With DFT-r2SCAN, we obtain for diffusion of the N self-interstitial along the Σ11 (113)[1-10] symmetric tilt grain boundary in rock-salt TiN (remark: not checked against measurements) an E_segr vs the same defect in bulk TiN (<0 = bound) of -5.31 eV.